First-principles data

| formula | symmetry | case | method | remark | total spin magnetic moment of the cell [μ_B] | highest spin moment of any atom [μ_B] |
|---|---|---|---|---|---|---|
| willemite-II Si3N4 | #220 | indium replacing silicon (InSi), 1 in every 12 substituted | DFT (LDA) | - | 0.936 | 0.117 |
| NaBaBi | P31m | neutral Bi vacancy (next to 6 Ba and 3 Na), 27-atom cell | DFT-PBEsol | doubtful: the moment doesn't fit the electron count, so bands are partly filled on this k-mesh | 0.747 | 0.017 |
| BiFeO2S | #99 | neutral bismuth-on-iron antisite defect (BiFe), calculated in a cell of 30 atoms | DFT-r2SCAN | - | 5 | 3.640 |
| ordered In0.5Al0.5As0.5Sb0.5 | #156 | lead replacing indium (PbIn), 1 in every 9 substituted | DFT-PBEsol | doubtful | 0.196 | 0.015 |
| Ga2BAs3 | P3m1 | neutral B interstitial, 24-atom cell | DFT (LDA) | doubtful | 0.137 | 0.041 |
| magnesium indium aluminum oxide (MgInAlO4) | #160 | gold replacing magnesium (AuMg), 1 in every 4 substituted | DFT-PBE | - | 1 | 0.465 |
| manganese nickel titanium oxide (MnNiTi2O6) | #146 | copper replacing nickel (CuNi), 1 in every 4 substituted | r2SCAN+rVV10 | - | 13 | 3.968 |
| cubic perovskite KMgF3 | Pm-3m | Cu substituting for Mg, 1 in 7 | PBE+U+D3 | - | 1 | 0.838 |
| ordered AlSeCl0.5Br0.5 | #25 | tellurium replacing bromine (TeBr), biaxially strained by -1.2% in the ordered crystal's own (001) plane, 1 out of 4 | r2SCAN+D3(BJ) | doubtful: the moment doesn't fit the electron count, so bands are partly filled on this k-mesh | 0.778 | 0.278 |
| manganese selenide (MnSe) | #166 | neutral manganese vacancy (VMn), calculated in a cell of 28 atoms | DFT (LDA) | doubtful: the moment doesn't fit the electron count, so bands are partly filled on this k-mesh | 4.118 | 4.395 |
| ordered Mg0.25Zn0.75O | #156 | copper replacing magnesium (CuMg), 1 in every 4 substituted | DFT-r2SCAN | - | 0.999 | 0.683 |
| ZnGeCl6 | - | neutral zinc vacancy (VZn) in a sheet, calculated in a cell of 32 atoms | DFT-PBE | - | 2 | 0.114 |